First-principles data

Calculations on Pt2Cu3Au3 [P2/m] (ordered P2/m structure with 53% unlike-atom pairs) with DFT-r2SCAN yield a mean atomic volume of 15.0 Å³ per atom. With mBEEF, we obtain for Ti4SnSb [P-6m2] a mean atomic volume of 17.9 Å³ per atom. With PET-OMat-S (machine-learned potential), we obtain for HfTiIr4Zn2 [I-4m2] (+1.6% biaxial strain in the (001) plane) a mean atomic volume of 15.3 Å³ per atom. With EAM (force field), we obtain for AlMo5W3 [Imm2] a mean atomic volume of 16.0 Å³ per atom. Calculations on InGeP [P3m1] ((0001) plane strained biaxially by +1.5%) with DFT-r2SCAN yield a mean atomic volume of 25.4 Å³ per atom. With r²SCAN+rVV10, we obtain for Nb5Ni2 [I4/mmm] (pressurized to 4 GPa) a mean atomic volume of 15.5 Å³ per atom. With vdW-DF2, we obtain for HfSn2S2Se4 [P3m1] a mean atomic volume of 28.0 Å³ per atom. Calculations on Hf4WC2N3 [I4mm] with OFR2 yield a mean atomic volume of 11.4 Å³ per atom. With MACE-MPA-0 (machine-learned potential), we obtain for CsScS2 [P6_3/mmc] a mean atomic volume of 26.2 Å³ per atom. Calculations on Co3RuNi4Si4 [P-1] (-2% biaxial strain in the (100) plane) with DFT-r2SCAN yield a mean atomic volume of 10.7 Å³ per atom. With DFT-PBEsol, we obtain for Rh3Pb2S2 [R-3m] ((0001) plane strained biaxially by -1.6%) a mean atomic volume of 18.1 Å³ per atom. With DFT-r2SCAN, we obtain for WIn2OF5 [I4mm] (pressurized to 12 GPa) a mean atomic volume of 13.7 Å³ per atom. With DFT-r2SCAN, we obtain for TiNiAl6 [C2] (-0.8% [100] uniaxial strain) a mean atomic volume of 14.7 Å³ per atom. Calculations on Mo2In2C [P6_3/mmc] with MACE-MPA-0 (machine-learned potential) yield a mean atomic volume of 16.5 Å³ per atom. Calculations on Cd4AgAl3 [P4/mmm] with DFT-HSE06 yield a mean atomic volume of 19.7 Å³ per atom. Calculations on CrCu3 [Pmmn] with PET-OMat-S (machine-learned potential) yield a mean atomic volume of 12.6 Å³ per atom.